Simulation summary

compound & symmetry & system & method & calculated electronic band gap [eV] \\
\hline
YGaN$_2$ & P3m1 & 3 GPa & DFT (LDA) & 1.0 \\
tetragonal La1 O1 Se2 Te1 & #129 & - & hybrid DFT (HSE06) & 0.0 \\
Ti$_2$Ni$_6$B & Fm$\bar{3}$m & - & WC & 0.0 \\
ZrNb$_3$N$_4$ & Pm$\bar{3}$m & - & LDA (VWN) & 0.0 \\
Pb$_4$SnSe$_2$Te$_3$ & I4mm & - & hybrid DFT (HSE06) & 0.5 \\
ZrTi$_4$Ir & C2/m & ε$_{biax}$ = +0.75% in the (001) plane & DFT (LDA) & 0.0 \\
Ge5Si4C & Imm2 & +1% biaxial strain in the (001) plane, other dimensions held & DFT-PBEsol & 0.0 \\
Cd$_4$SSe$_2$Te & Amm2 & 4 GPa & TASK & 1.6 \\